r2SCAN+rVV10 gives the Cd_i defect in ordered Mg0.25Cd0.75Te (Amm2, #38) a binding energy (BE) of one additional Cd atom of -1.92 eV, a ΔV_rel(Cd_i) of 24.9 Å³ and a change in the cell's net magnetic moment due to a single cadmium interstitial of 0.00 Bohr magnetons.

r2SCAN+rVV10 gives the Cd_i defect in CdHg2Te2S (Cmc21, #36) (remark: with one Hg atom pushed out of its site, with the framework broken) a binding energy (BE) of one additional Cd atom of -0.32 eV.